With the Bethe-Salpeter equation (on r2SCAN's bands), we obtain for NaLuHf2O6 (R3) (gap: HSE06) a BSE binding energy of the lowest singlet exciton of 0.773 eV, an energy offset ΔE of the lowest optically bright exciton from the lowest singlet state of 0.000 meV, a total oscillator strength density of the lowest-lying bright exciton of 1.78 per nm³, a polarization-maximized oscillator strength of the lowest bright excitonic transition of 2.7 per nm³ and an E(S1) − E(T1) of 71.8 meV.